First-principles data

formula & symmetry & functional & result \\
\hline
Tl2ZrP2O8 & #147 & r2SCAN shifted to the HSE06 gap & zero-frequency electronic refractive index 1.80; high-frequency dielectric constant ε∞ 3.25; refractive index at 589 nm 1.84; birefringence Δn at long wavelengths 0.017; refractive-index anisotropy at 589 nm 0.021; Abbe number (νd) 33 \\
Pu3PaTl3Se8 & #166 & r2SCAN+rVV10 & shortest Pa–Se bond length 2.86 Å; shortest Pu–Se bond length 2.91 Å; shortest Tl–Se bond length 3.30 Å \\
Ga2Rb4S5 & #2 & r2SCAN+rVV10 & energy above hull (E_hull) 4 meV per atom; E_coh 3.55 eV per atom; mass per unit volume 3.38 g cm⁻³ \\
ordered Ba0.5Sr0.5PdIn & #164 & r2SCAN & interband contribution to ε2 at 3 eV 6.0; interband contribution to ε2 at 5 eV 2.6 \\